Pb3Pd (#59)
functional: PET-OMat-S (machine-learned potential)
softest optical mode frequency at q = 0 (negative if unstable): -27.28 cm⁻¹

MoMn2 (#12)
functional: SevenNet-l3i5 (machine-learned potential)
softest optical mode frequency at q = 0 (negative if unstable): 73.55 cm⁻¹